Computed values

According to Boltzmann equation in r2SCAN, Tm$_2$CaS$_4$ (Pnma) has an off-diagonal share of the lattice thermal conductivity at room temperature from r2SCAN Boltzmann transport of 5 %, a κ$_l$,avg (300 K, phonon BTE, r2SCAN) of 3.63 W m-1 K-1, a κ$_L$,max/κ$_L$,min (r2SCAN, 300 K) of 2.1, a lowest directional κ$_L$ at room temperature (r2SCAN) of 2.58 W m-1 K-1 and a mean relative phonon linewidth at room temperature (r2SCAN) of 1.8 %.